DFT results

Task: estimate the DFT-r2SCAN result for orthorhombic ordered In$_{0.25}$Ga$_{0.75}$As in Amm2.
Answer: ω$_{max}$(Γ) of the simulation cell 271.2 cm-1 and E$_{mix}$ (ref. InAs and GaAs, both P42/mnm) 20.23 meV/atom

Task: estimate the DFT-HSE06 result for Ga4NAs2Sb in I-42m.
Answer: computed direct band gap 0.985 eV

Q: What does WC give for monoclinic SnAu$_2$Cd in Pm (on the lattice of MgAu2Sn)?
A: The computed bandgap is 0.0 eV.

Q: What does DFT-PBEsol give for rhombohedral RhLuH$_6$ in R$\bar{3}$m?
A: The harmonic average of the effective mass of holes over crystal directions is 0.197 m₀, the Hill shear modulus is 50.48 GPa, the Young's modulus E in the Hill approximation is 127.5 GPa, the stiffness matrix element C11 is 179.9 GPa and the stiffness matrix element C12 is 49.59 GPa.

Q: What does TPSS give for monoclinic InHg$_2$AgSe$_3$S in Cm (remark: doubtful: it includes the strain energy of another functional's geometry)?
A: The ΔE$_f$ is -0.2 eV/atom.

Task: estimate the DFT-r2SCAN result for BaTl2Te4 in Cccm.
Answer: a-axis length 7.331 angstrom, unit-cell parameter b 12.21 angstrom, c 12.42 angstrom, volumetric mass density 6.314 g/cm³ and avg. NN distance r$_{NN}$ 2.977 angstrom

Task: estimate the LDA+U result for rhombohedral CrRbF$_6$ in R$\bar{3}$ (-2.4% biaxial strain in the (0001) plane).
Answer: computed bandgap 1.8 eV

Q: What does DFT-r2SCAN give for tetragonal ScMgSi$_2$ in P4/mmm?
A: The V/N is 17 Å³/atom.